First-principles data

The O–O complex (O_i–O_i) in alpha-quartz SiO2 (space group P3_221, No. 154) (charge 0, spin 1, about C1 symmetry, nucleus: O with 1 O at 1.20 Å, part of the defect and with the most spin) was studied in r2SCAN on HSE06 geometries (remark: in a test radical the isotropic part was over 25% off the all-electron value), where its isotropic ¹⁷O hyperfine constant A_iso equals -52.3 MHz and its anisotropic ¹⁷O hyperfine coupling constant b (A∥ = a + 2b) equals 46.8 MHz. polar orthorhombic (Pca21) ZrO2 with uncompensated vacancies on 6.25% of the O sites (stress-free, Zr32O60 cell) was studied in DFT (PBEsol) (remark: not checked against measurements), where its mean static relative permittivity at constant strain equals 26.2, its direction-averaged optical permittivity equals 6.75, its clamped static relative permittivity along a (long axis) equals 23.6, its static dielectric constant along b at fixed strain equals 28.1 and its static dielectric constant along the polar c axis at fixed strain equals 27.0. Within r2SCAN+rVV10 on rescaled rev-vdW-DF2 geometries, the atomic N adsorbate on the NiAl (110) facet terminated by both Al and Ni (1.4 N atoms/nm², most stable site) (remark: the same calculation in rev-vdW-DF2 missed its lab check on pure metals) is found to have an adsorption energy for NH3(g) + * → N* + 3/2 H2(g) (negative if exothermic) of 0.53 eV. ion-pair production in the gas phase (e + TeO2Cl → TeO2⁺ + Cl⁻ + e) was studied in CCSD(T)//ωB97X-D3(BJ) (remark: not checked against measurements; spin-contaminated), where its thermochemical threshold E_th(0 K) equals 8.35 eV. The reaction PH2(tBu) → C4H10P* + H* (by P-H scission, with the H going to the surface's O; PH2(tBu) = (tert-butyl)phosphine) on amorphous Al2O3 with 7.2×10¹⁴ OH/cm² (1.11 nm² cell) was studied in optB88-vdW//r2SCAN+rVV10 (remark: r2SCAN+rVV10 missed its lab check on barriers; a lower path may exist; one patch of a glass that a learned potential made; the slab has a lower form), where its activation barrier from the adsorbed state equals 1.79 eV and its ΔE‡ relative to the separated reactants equals 0.77 eV. Within HSE06 ΔSCF on r2SCAN geometries, an O atom (neighbours Ga at 1.86 Å (which has 4 O), Zn at 1.95 Å (4 O), In at 2.04 Å (5 O); 2.72 Å from the defect) at interstitial H (charge -1; as H on metal; nearest metals Ga at 1.7 Å, Zn at 1.7 Å, Zn at 3.4 Å, In at 3.6 Å and Zn at 3.6 Å) in underdense amorphous InGaZnO4 of density 4.75 g/cm³ (remark: not checked against measurements; a learned potential made the glass; usually not the lowest form at this charge; without the cell's charged background, about 0.2 eV higher per unit of positive charge) is found to have an oxygen 1s core-level binding energy minus its mean value in the film without defects of -0.70 eV. The reaction OH* + BuSH → SBu* + H2O (BuSH = butanethiol) on TiN(111) terminated by a full O overlayer where the next N plane would sit, with one H per three O (0.93 nm² cell, gas at 10 Pa) was studied in transition-state theory on r2SCAN+rVV10 (remark: this method missed its lab check on sticking probabilities), where its log10(net TOF / s⁻¹) at 150 °C, without competing reactions equals -27.7, its log10(net TOF / s⁻¹) at 250 °C, without competing reactions equals -22.7, its log10(net TOF / s⁻¹) at 350 °C, without competing reactions equals -19.2 and its log10(net TOF / s⁻¹) at 450 °C, without competing reactions equals -16.7. Within vdW-DF2, trisilylamine adsorbed on bare NiSi(010), in the setting Pnma, whose b is the shortest axis (coverage 0.89 per nm², reacted: split into Si3NH7 (on Ni and Si), H (on Si) and H (on Ni), 2 Si-H bonds opened) (remark: not checked against measurements; the thin slab distorts; the surface is metastable, as it has a lower form; other products may be lower) is found to have an adsorption energy with surface reaction, referenced to the gas-phase molecule (exothermic negative) of -0.75 eV. Within RPBE//r2SCAN+rVV10, the reaction BH3(g) → BH2* + H* (dissociative adsorption) at the two atoms of one dimer (bare Si and bare Si) on clean Si0.75Ge0.25(001)-2×1 (2.41 nm² cell) (remark: r2SCAN+rVV10 missed its lab check on barriers; one random arrangement of the alloy) is found to have an activation energy from the adsorbed state of 0.09 eV, a ΔE_TS with reactants at infinite separation as reference of -1.54 eV and a backward reaction barrier of 0.03 eV. Within DD-PBE0 on r2SCAN geometries, potassium interstitial in amorphous TiSi2O6 (charge +1, Fermi level at mid-gap, mean over cells' lowest sites) (remark: not checked against measurements; a learned potential made the glass) is found to have an incorporation energy relative to an isolated K atom of -4.54 eV. Within DFT (r2SCAN), the O–Zn complex (O_i–Zn_Si) in diamond cubic Si (space group Fd-3m, No. 227) (in its lowest form at each charge) is found to have a (0/-) acceptor level above the valence band of 0.60 eV, a pressure coefficient of ε(0/-1) − E_V of 38 meV/GPa and a pressure dependence of the (0/-1) level depth below E_C, d(E_C − E_T)/dP of -55 meV/GPa. an isolated Mo⁰–Ba⁰ atom pair (lowest electronic state found, relative to the separate atoms) was studied in scalar-relativistic MP2 (remark: not checked against measurements; less sure, as one determinant describes the pair poorly), where its interatomic potential at 2 Å equals 1.873 eV, its interatomic potential at 2.2 Å equals 0.803 eV and its interatomic potential at 2.4 Å equals 0.836 eV. the complex formed between MoOCl4 and Si(NH2)(OSiH3)3 in the gas phase before they react to yield MoO(NH2)Cl3 and SiCl(OSiH3)3 (singlet; second reactant: a molecular model of an amino group on oxide; surface modeled: silicon oxynitride) was studied in r2SCAN-D4//ωB97X-D3(BJ) (remark: not checked against measurements), where its H_rel (298 K, separated reactants as zero) equals -73.7 kJ mol⁻¹. the reaction CH2CHCCH* → CH2CHCC* + H* on Mo/N-terminated β-Mo2N(001) was studied in harmonic transition-state theory on r2SCAN+rVV10//rev-vdW-DF2 (remark: the same calculation in rev-vdW-DF2 missed its lab check on barriers; the program warned about an electronic state), where its log10 of the forward rate constant in s⁻¹ at 200 °C equals 9.4, its log10 of the forward rate constant in s⁻¹ at 300 °C equals 10.0, its log10 of the forward rate constant in s⁻¹ at 400 °C equals 10.4, its log₁₀(k_−1/s⁻¹), reverse step, per site with θ = 1 for each reacting adsorbate, T = 300 °C equals 8.4 and its base-10 logarithm of the reactive sticking coefficient at 300 °C equals 0.0. gaseous Ni(PMe3) (name: (trimethylphosphine)nickel) was studied in B2GP-PLYP-D3(BJ)//ωB97X-D3(BJ) (remark: not checked against measurements), where its vertical detachment energy (VDE) of the anion as a loosely bound fragment complex equals 1.46 eV. Within DFT (r2SCAN), an In atom (bonded to 5 O; 3.09 Å from the defect) at an O vacancy holding one H (charge +1; as H on metal; the missing O was bonded to 3 In and 1 Zn; nearest metals In at 1.9 Å, Zn at 2.0 Å, In at 2.5 Å, In at 3.1 Å and Zn at 3.5 Å) in amorphous In-Ga-Zn oxide (In:Ga:Zn = 4:2:3) (remark: not checked against measurements; a learned potential made the glass; without the cell's charged background, about 0.2 eV higher per unit of positive charge; with the core hole its sign may differ) is found to have an initial-state In 1s core-level shift (CLS) from the mean In binding energy in the defect-free film of 0.44 eV and an initial-state ΔBE(In 1s) vs. the same atom without the defect of 0.25 eV.